Simulation summary

| Crystal | Symmetry | Theory | Remark | Result |
|---|---|---|---|---|
| AgAu2Sn2 | P3m1, #156 | BLYP | doubtful: it relaxed to a cell whose proportions differ from the given one's by over 8% | density of states within about 0.2 eV of the Fermi energy 0.432 states/eV per atom |
| AgAuInZn | F-43m, #216 | HSE | without LO-TO splitting | ω_max(Γ) 132 1/cm |